With B3LYP-D4/C-PCM with no outer waters, we obtain for aqueous [Ti(C6H8N3O2)(OH)3] (distorted octahedral, singlet, ligand bound by 1 amine N, 1 carboxyl O and 1 ring N, protonated at ring N; ligand, in any protonation state: L-histidinate) a highest harmonic wavenumber of 3816 cm-1.
With B3LYP-D4/C-PCM with no outer waters, we obtain for [HfF$_{2}$(H$_{2}$O)$_{6}$]²⁺ dissolved in water (triangular dodecahedron, spin multiplicity 1) a highest harmonic wavenumber of 3819 cm-1.
Calculations on the [Ru(C$_{6}$H$_{5}$O$_{7}$)(H$_{2}$O)$_{3}$] species in an aqueous medium (octahedral, doublet, ligand bound by 1 alcohol O and 2 carboxyl O, protonated at carboxyl O; ligand, in any protonation state: citrate) with B3LYP-D4/C-PCM with no outer waters yield a highest harmonic wavenumber of 3810 cm-1.
With B3LYP-D4/C-PCM with no outer waters, we obtain for the [Co(CH$_{3}$O$_{3}$S)(H$_{2}$O)$_{5}$]⁺ cation in water (octahedral, quartet, ligand bound by 1 sulfuryl O; ligand, in any protonation state: methanesulfonate) a highest harmonic wavenumber of 3827 cm-1.
Calculations on the aqueous [AsO$_{2}$(OH)$_{2}$]⁻ ion (tetrahedral, S = 0) with B3LYP-D4/C-PCM with no outer waters yield a highest harmonic wavenumber of 3749 cm-1.
Calculations on the [Hg(C$_{2}$H$_{3}$O$_{2}$)(H$_{2}$O)$_{3}$]⁺ cation in water (roughly trigonal bipyramidal, singlet, ligand bound by 2 carboxyl O; ligand, in any protonation state: acetate) with B3LYP-D4/C-PCM with no outer waters yield a highest harmonic wavenumber of 3817 cm-1.
Calculations on [Sn(C$_{2}$H$_{3}$N$_{3}$)(H$_{2}$O)$_{3}$]²⁺ dissolved in water (distorted seesaw, singlet, ligand bound by 1 ring N, protonated at ring N; ligand, in any protonation state: 1,2,4-triazole) with B3LYP-D4/C-PCM with no outer waters yield a highest harmonic wavenumber of 3814 cm-1.
With B3LYP-D4/C-PCM with no outer waters, we obtain for the [Bi(H$_{2}$PO$_{4}$)(OH)(H$_{2}$O)$_{4}$]⁺ cation in water (pentagonal pyramidal, singlet, ligand bound by 1 phosphoryl O, protonated at phosphoryl O ×2; ligand, in any protonation state: phosphate) a highest harmonic wavenumber of 3824 cm-1.